cubic Cu in Fm-3m, interstitial-substitutional N-S pair (S on the Cu site), supercell of 108 sites, pair distance 3.97 Å, 1 shared host neighbour, N with 6 neighbouring Cu by r2SCAN meta-GGA => off-centre shift of sulfur relative to its lattice site 0.09 angstrom
cubic Al in Fm-3m, H-S pair, with H interstitial and S substituting off-center for Al,, 108-atom host supercell, solutes separated by 2.52 Å, no host atom adjacent to both, 3 aluminum atoms around H and 3 around S by r2SCAN meta-GGA => off-centre shift of sulfur relative to its lattice site 0.78 angstrom